Simulation summary

[transition-state theory on HSE06-D3(BJ)//r²SCAN+rVV10] Si(001)-(2×1):H surface with SB steps of the nonrebonded type, bare only at the reaction site, reaction Si2H6(g) → Si2H5* + H* (dissociative adsorption) at two neighbouring atoms of a step's edge (bare Si and bare Si), A = 4.73 nm² per surface cell (remark: r2SCAN+rVV10 missed its lab check on barriers; a spin crossing wasn't calculated; its electronic state is in doubt): log k (base 10, s⁻¹) referenced to the adsorbed state, T = 1000 °C = 11.4
[transition-state theory on HSE06-D3(BJ)//r²SCAN+rVV10] amorphous SiO2 with a surface OH concentration of 4.1 per nm², reaction OH* + aniline → NHPh* + H2O (surface group's replacement), A = 1.45 nm² per surface cell (remark: not checked against measurements; a higher saddle may lie on the way; one patch of a glass that a learned potential made): log k (base 10, s⁻¹) referenced to the adsorbed state, T = 100 °C = -8.4, log k (base 10, s⁻¹) referenced to the adsorbed state, T = 200 °C = -4.1, log k (base 10, s⁻¹) referenced to the adsorbed state, T = 300 °C = -1.3, log k (base 10, s⁻¹) referenced to the adsorbed state, T = 400 °C = 0.7